DFT results

- BiSiTe<sub>3</sub>(10-13) (P-31m), outermost layer Te, subsurface Te, a half-occupied layer of Si<sub>2</sub>Te<sub>2</sub>, Bi, Te and Te, from the bulk band edges: HSE06 hybrid DFT ionization energy 5.19 eV
- PdTe<sub>2</sub>O<sub>5</sub>(1 0 0) (C2/c), outermost layer Te, subsurface 2 O, from the bulk band edges: HSE06 hybrid DFT ionization energy 5.78 eV
- K<sub>2</sub>Cu(CO<sub>3</sub>)<sub>2</sub>(1 0 0) (Fdd2), outermost layer O, subsurface KCO, O and Cu, from the bulk band edges: HSE06 hybrid DFT ionization energy 6.68 eV
- scandium aluminum oxide Sc<sub>3</sub>AlO<sub>6</sub> (R-3), (10-11) slab, outermost layer a half-occupied layer of Sc, subsurface O and ScO<sub>2</sub>, from the bulk band edges: r2SCAN meta-GGA ionization energy 6.66 eV
- diopside-type CaMgGe<sub>2</sub>O<sub>6</sub>(0 1 0), outermost layer 2 O, subsurface Ca, from the bulk band edges: r2SCAN meta-GGA ionization energy 7.67 eV
- copper magnesium aluminum selenide CuMg<sub>2</sub>AlSe<sub>4</sub> (I-42m), (1 1 0) slab, outermost layer Mg<sub>2</sub>Se<sub>2</sub>, subsurface CuAlSe<sub>2</sub>, from the bulk band edges: r2SCAN meta-GGA ionization energy 5.42 eV
- NaBa4Sb3O12 (Im-3m), (310) surface, ending in 2 O (out of 3 O) over Ba2Sb2O2, from the bulk band edges: r2SCAN meta-GGA ionization energy 5.44 eV
- Sr2Al6O11 (Pnnm), (010) surface, ending in Sr over SrO2, from the bulk band edges: r2SCAN meta-GGA ionization energy 4.54 eV
- VOCl(0 0 1) (Pmmn), outermost layer Cl, subsurface V, from the bulk band edges: HSE06 hybrid DFT ionization energy 7.45 eV
- Ba<sub>3</sub>S<sub>4</sub>I<sub>2</sub>(1 1 -1) (C2/c), outermost layer I, subsurface S, from the bulk band edges: r2SCAN+rVV10 ionization energy 4.88 eV
- ordered Mg<sub>0.2</sub>Hg<sub>0.8</sub>S(11-20) (P3m1), outermost layer MgHg<sub>4</sub>S<sub>5</sub>, subsurface MgHg<sub>4</sub>S<sub>5</sub>, from the bulk band edges: HSE06 hybrid DFT ionization energy 5.72 eV
- Ba<sub>3</sub>Mo<sub>2</sub>O<sub>2</sub>(PO<sub>4</sub>)<sub>4</sub>(0 1 -1) (P-1), outermost layer O (out of BaO<sub>2</sub>P), subsurface O, BaOP (out of BaO<sub>2</sub>P) and 2 O, from the bulk band edges: r2SCAN+U ionization energy 6.49 eV
- CsSeCN(0 0 1) (Pnma), outermost layer Se, subsurface Cs, from the bulk band edges: r2SCAN+rVV10 ionization energy 5.38 eV
- Zn<sub>2</sub>SiO<sub>4</sub>(10-11) (R-3), outermost layer O (out of ZnO), subsurface Zn, Zn, O, Si, 2 O (out of 3 O) and 3 O, from the bulk band edges: HSE06 hybrid DFT ionization energy 8.64 eV
- barium titanium sulfide Ba<sub>3</sub>Ti<sub>2</sub>S<sub>7</sub> (I4/mmm), (1 1 0) slab, outermost layer a half-occupied layer of S, subsurface Ba<sub>3</sub>Ti<sub>2</sub>S<sub>3</sub>, from the bulk band edges: HSE06 hybrid DFT ionization energy 5.87 eV
- SrAg<sub>2</sub>MnV<sub>2</sub>O<sub>8</sub>(1 1 0) (C2/c), outermost layer O (out of AgVO<sub>2</sub>), subsurface O, AgO, V, AgVO (out of AgVO<sub>2</sub>) and O, from the bulk band edges: HSE06 hybrid DFT ionization energy 7.21 eV
- scandium iridium oxide Sc<sub>6</sub>IrO<sub>12</sub> (R-3), (11-20) slab, outermost layer Sc, subsurface O, from the bulk band edges: r2SCAN meta-GGA ionization energy 4.76 eV
- Ag<sub>3</sub>(NO<sub>3</sub>)<sub>2</sub>(N<sub>3</sub>) (Cmc2<sub>1</sub>), (1 0 0) slab, outermost layer O, subsurface Ag, from the bulk band edges: HSE06 hybrid DFT ionization energy 7.04 eV
- yttrium zirconium fluoride YZr<sub>2</sub>F<sub>11</sub> (Ibam), (1 1 2) slab, outermost layer a half-occupied layer of F, subsurface F, from the bulk band edges: HSE06 hybrid DFT ionization energy 12.18 eV
- 3R-MoTe2 (R3m), (0001) surface, ending in Te over Mo, from the bulk band edges: r2SCAN+rVV10 ionization energy 4.88 eV; vs observed: MoTe2 (P63/mmc): ionisation energy = 4.9 eV ((0001) face, photoemission)
- C<sub>16</sub>H<sub>10</sub>AgClN<sub>2</sub>O<sub>4</sub>(0 1 0) (Pc), outermost layer O, subsurface 2 H (out of C<sub>2</sub>H<sub>2</sub>N<sub>2</sub>), 2 C (out of C<sub>2</sub>H), ClO (out of C<sub>2</sub>H<sub>2</sub>ClO), C<sub>2</sub>H<sub>2</sub>O<sub>2</sub>, C<sub>2</sub>H<sub>2</sub> (out of C<sub>2</sub>H<sub>2</sub>ClO), H (out of C<sub>2</sub>H), H, AgC<sub>2</sub>, 2 C, C<sub>2</sub>N<sub>2</sub> (out of C<sub>2</sub>H<sub>2</sub>N<sub>2</sub>) and CH<sub>2</sub>, from the bulk band edges: HSE06 hybrid DFT ionization energy 7.68 eV
- ZnNiP4O12 (C2/c), (11-1) surface, ending in half a plane of O over Zn (out of ZnO), O, PO, O, O, O, PO, P (out of PO) and O, from the bulk band edges: HSE06 hybrid DFT ionization energy 10.16 eV
- calcium vanadium oxide Ca<sub>2</sub>V<sub>3</sub>O<sub>8</sub> (C2/m), (1 1 0) slab, outermost layer O, subsurface O and CaV, from the bulk band edges: HSE06 hybrid DFT ionization energy 5.96 eV
- KReO4 (I41/a), (101) surface, ending in K over O, from the bulk band edges: HSE06 hybrid DFT ionization energy 7.75 eV